Simulation summary

r²SCAN+rVV10 predicts that NiAuBi₃ in P2₁/m, monoclinic has a Ni–Ni nearest-neighbor distance of 2.58 Å, a closest Ni–Bi contact distance of 2.72 Å and a closest Au–Bi contact distance of 2.91 Å.
r2SCAN gives HfCoRuIn in F-43m, cubic a 5d-projected electron count per Hf site in the occupied bands of 3.0, a centroid of the occupied Hf 5d PDOS (E_F = 0) of -2.90 eV, a 3d-projected electron count per Co site in the occupied bands of 7.9, a centroid of the occupied Co 3d PDOS (E_F = 0) of -2.17 eV, a 4d-projected electron count per Ru site in the occupied bands of 7.5 and a centroid of the occupied Ru 4d PDOS (E_F = 0) of -2.50 eV.
r2SCAN predicts that BaGa₂Al₄ in Cmmm, orthorhombic has a modulus of rigidity of 37.2 GPa, a modulus of elasticity of 90.0 GPa, a Poisson ratio (ν) of 0.21, a density of 4.34 g cm⁻³, a bulk modulus under hydrostatic loading of 51.5 GPa and an A_U of 0.58.
r2SCAN predicts that ScCo₂SiB in I4mm, tetragonal has a real part of the dielectric constant at a wavelength of 633 nm of -3.3 and an optical dielectric constant (imaginary part, 633 nm) of 19.
r2SCAN predicts that Sc₅RuIn₄ in P4/mmm, tetragonal has a saturation magnetization of 0.016 T and a spin polarization P at the Fermi energy of -1 %.
r2SCAN predicts that Ba2SrO3 in Fddd has an average electron effective mass of 0.53 m₀.
r2SCAN gives Sr₂Ti₂Sb₂OF₂ in I4/mmm, tetragonal a DOS(E_F) of 0.022 per eV per atom.
r2SCAN gives Ca₂AgZn₂P₃ in P6₃/mmc, hexagonal a main component V_zz of the EFG tensor at Zn of -0.63 ×10²¹ V/m², an EFG asymmetry (Zn) of 0.00, a Zn quadrupolar coupling constant C_Q (absolute value) of 1.85 MHz and a highest zero-field quadrupole resonance frequency of the Zn nuclei of 0.556 MHz.
r2SCAN gives ZnGaAl₄ in Cmcm, orthorhombic an average partial charge on zinc by Bader partitioning of -0.65 e, an average partial charge on gallium by Bader partitioning of -0.91 e and an average partial charge on aluminum by Bader partitioning of 0.39 e.
r²SCAN+rVV10 gives C₁₄H₁₀N₄O₆S in P-1, triclinic an average electron effective mass of 8.80 m₀.
r²SCAN+rVV10 predicts that C₁₇H₁₆O₅ in P-1, triclinic has a Bader volume averaged over C sites of 9.5 Å^3, a Bader volume averaged over H sites of 6.3 Å^3 and a Bader volume averaged over O sites of 15.3 Å^3.
r2SCAN predicts that La₆Ni₂N in P2₁/c, monoclinic has a formation energy from the elements of -0.48 eV per atom.
r2SCAN gives Y₆NiGe₂ in P-62m, hexagonal a total magnetic moment per atom of 0.31 μB/atom.
r2SCAN predicts that Sr₆Ir₅O₁₅ in R32, rhombohedral has an average electron effective mass of 24.00 m₀.
r²SCAN+rVV10 predicts that Tl3TcBr7 in Cm has a formation energy from the elements of -0.76 eV per atom.
r2SCAN gives Mg5Pd2ZnIn2 in P4/mbm an imaginary part of the interband dielectric function at 3 eV of 5.7 and an imaginary part of the interband dielectric function at 5 eV of 2.8.
r2SCAN gives Ta₈N in P4₂/mnm, tetragonal a real part of the dielectric constant at a wavelength of 633 nm of -0.30 and an optical dielectric constant (imaginary part, 633 nm) of 21.
r²SCAN+rVV10 gives C₈H₁₉NO₈ in P-1, triclinic a formation energy from the elements of -0.64 eV per atom.
r²SCAN+rVV10 gives PbInI₃ in R-3, rhombohedral a 6s-projected electron count per Pb site in the occupied bands of 2.0, a normalized first moment of the occupied Pb 6s projected density of states about the VBM of -7.84 eV, a 6p-projected electron count per Pb site in the occupied bands of 1.6, a 5s-projected electron count per In site in the occupied bands of 1.9, a normalized first moment of the occupied In 5s projected density of states about the VBM of -3.15 eV and a 5p-projected electron count per In site in the occupied bands of 1.0.
r²SCAN+rVV10 predicts that BiSn₄Te₅ in I4/m, tetragonal has a 6s-projected electron count per Bi site in the occupied bands of 2.0, a centroid of the occupied Bi 6s PDOS (E_F = 0) of -11.55 eV, a 6p-projected electron count per Bi site in the occupied bands of 2.8, a centroid of the occupied Bi 6p PDOS (E_F = 0) of -3.73 eV, a 5s-projected electron count per Sn site in the occupied bands of 1.9 and a centroid of the occupied Sn 5s PDOS (E_F = 0) of -6.94 eV.
HSE06 gives Zn₄AsNI₂ in I-4, tetragonal a calculated minimum direct energy gap of 2.20 eV, a calculated energy gap including spin-orbit interaction of 2.01 eV and a calculated smallest direct gap including spin–orbit coupling (SOC) of 2.01 eV.
HSE06 gives Rb₂HgO₂ in I4/mmm, tetragonal a calculated band-gap energy of 3.52 eV.
r2SCAN gives Ta₂Ru₅SiB₂ in P4/mbm, tetragonal a compression modulus of 308 GPa.
r2SCAN predicts that Sc3As2Se in Immm has a single-crystal elastic constant C11 of 170 GPa, a single-crystal elastic constant C12 of 32.0 GPa, a single-crystal elastic constant C13 of 69.3 GPa, a single-crystal elastic constant C22 of 211 GPa, a single-crystal elastic constant C23 of 32.0 GPa and a single-crystal elastic constant C33 of 167 GPa.